Calculations on HfZr2TiO8 [I-4] with SevenNet-0 (machine-learned potential) (remark: doubtful: the cell and its end members may not have kept one structure) yield a ΔE_mix vs. I41/a HfZrO4 and I41/a ZrTiO4 of -0.610 meV per atom.